r2SCAN predicts that Eu3SiO5 [I4/mcm] has a volume of 13.8 Å^3/atom.